First-principles data

protonolysis channel of the gas-phase MoI4 + (CH3)2NNH2 reaction leading to Mo(CH3N(CH3)NH)I3 + HI / PW6B95-D3(BJ)//ωB97X-D3(BJ) (remark: the same calculation in ωB97M-V missed its lab check on transition metals' reaction enthalpies) / 298 K reaction enthalpy: -2.3 kJ mol⁻¹
vapor-phase SiCl2 insertion into a bond of WBr5 producing W(SiBrCl2)Br4 / PBE0-D3(BJ)//ωB97X-D3(BJ) (remark: the same calculation in ωB97M-V missed its lab check on transition metals' reaction enthalpies; strong spin-orbit coupling is left out; the bond is only partly broken in the product) / 298 K reaction enthalpy: -173.2 kJ mol⁻¹
the gas-phase protolysis Al(CH3)(NH2)Cl + NH3 → Al(NH2)2Cl + CH4 / PBE0-D3(BJ)//ωB97X-D3(BJ) / 298 K reaction enthalpy: -79.7 kJ mol⁻¹
bimolecular gas-phase exchange AlF$_{3}$ + SiH(CH$_{3}$)$_{3}$ → AlHF$_{2}$ + SiF(CH$_{3}$)$_{3}$ / PBE0-D3(BJ)//ωB97X-D3(BJ) (remark: not checked against measurements) / 298 K reaction enthalpy: 11.1 kJ mol⁻¹
the gas-phase ligand exchange WBr5 + Al(CH3)3 → W(CH3)Br4 + Al(CH3)2Br / ωB97M-V//ωB97X-D3(BJ) (remark: not checked against measurements; strong spin-orbit coupling is left out) / 298 K reaction enthalpy: -77.8 kJ mol⁻¹ / ΔG of reaction at 100 °C and 1 bar: -80.0 kJ mol⁻¹ / ΔG of reaction at 200 °C and 1 bar: -81.0 kJ mol⁻¹ / ΔG of reaction at 300 °C and 1 bar: -82.2 kJ mol⁻¹ / ΔG of reaction at 400 °C and 1 bar: -83.3 kJ mol⁻¹
bimolecular oxidative-addition reaction between RhCl(PF3)(g) and PH3(g) producing RhH(PH2)Cl(PF3)(g) / r²SCAN-D4//ωB97X-D3(BJ) (remark: the same calculation in ωB97M-V missed its lab check on transition metals' reaction enthalpies; a species has a lower, rearranged form) / 298 K reaction enthalpy: -184.7 kJ mol⁻¹
gas-phase ligand exchange between Ti(N(CH$_{3}$)$_{2}$)4 and SiH$_{2}$I$_{2}$ giving Ti(N(CH$_{3}$)$_{2}$)3I and SiH$_{2}$IN(CH$_{3}$)$_{2}$ / PW6B95-D3(BJ)//ωB97X-D3(BJ) (remark: not checked against measurements) / 298 K reaction enthalpy: -101.2 kJ mol⁻¹
bimolecular gas-phase exchange B(CH$_{2}$CH$_{3}$)(CH$_{3}$)$_{2}$ + Zn(C$_{2}$H$_{5}$)$_{2}$ → B(CH$_{2}$CH$_{3}$)$_{2}$(CH$_{3}$) + Zn(C$_{2}$H$_{5}$)(CH$_{3}$) / PW6B95-D3(BJ)//ωB97X-D3(BJ) (remark: not checked against measurements) / 298 K reaction enthalpy: -11.7 kJ mol⁻¹